Calculated properties

Compound; Symmetry; Theory; Cell volume per atom [Å³/atom]
Ag5 F2 H3; C2/m, No. 12; GGA-PBEsol; 12